Calculated properties

Calculations on Sr₂OI₂ [Ibam] with r²SCAN yield a magnetic moment per atom of 0.0 μB per atom.

With r²SCAN, we obtain for the Nb-Ga-Sn compound Nb₅GaSn₂ [I4/mcm] a magnetic moment per atom of 0.0 μB per atom.

Calculations on Tm3Ni2In4 [P-3m1] with r²SCAN (remark: 4f moments left out) yield a magnetic moment per atom of 0.0 μB per atom.

With r²SCAN, we obtain for the Re-Ga compound ReGa [P3m1] a magnetic moment per atom of 0.0 μB per atom.

With r2SCAN+rVV10, we obtain for the Rb-Ba-Pt compound RbBa₂Pt [P3m1] a magnetic moment per atom of 0.0 μB per atom.

Calculations on the lithium aluminum titanium oxide LiAl₃Ti₂O₉ [C2/m] with r²SCAN yield a magnetic moment per atom of 0.0 μB per atom.

With r²SCAN, we obtain for the titanium cobalt arsenide TiCoAs [Pnma] a magnetic moment per atom of 0.0 μB per atom.

With r²SCAN, we obtain for the Zr-Ga compound ZrGa₂ [Cmcm] a magnetic moment per atom of 0.0 μB per atom.

With r²SCAN, we obtain for Zn₂ThGe₄O₁₂ [P4/nbm] a magnetic moment per atom of 0.0 μB per atom.

With r²SCAN, we obtain for TbFe2Si2 [I4/mmm] (remark: 4f moments left out) a magnetic moment per atom of 1.0 μB per atom.

With GGA-PBE, we obtain for the K-Au compound KAu₅ [P6/mmm] a magnetic moment per atom of 0.0 μB per atom.

With r²SCAN, we obtain for the Ba-Mg-Ag compound BaMgAg₂ [Cmcm] a magnetic moment per atom of 0.0 μB per atom.

Calculations on CsNi₄H₂Se₂ [Cmmm] with GGA-PBE yield a magnetic moment per atom of 0.0 μB per atom.

Calculations on the yttrium nickel oxide Y₂Ni₂O₇ [Fd-3m] with GGA-PBEsol yield a magnetic moment per atom of 0.0 μB per atom.

Calculations on Li3AgTe2 [I-42d] with r²SCAN yield a magnetic moment per atom of 0.0 μB per atom.

Calculations on the thallium yttrium copper chloride Tl₂YCuCl₆ [R3] with r2SCAN+rVV10 yield a magnetic moment per atom of 0.0 μB per atom.